{"formula": "Ac3 In1 S6", "sg": "No. 36", "xc": "r²SCAN+rVV10", "rigidity modulus [GPa]": 21, "modulus of elasticity [GPa]": 57}
{"formula": "In5 Sb3 Sn1 Te1", "sg": "No. 1", "xc": "r2SCAN", "rigidity modulus [GPa]": 20, "modulus of elasticity [GPa]": 51}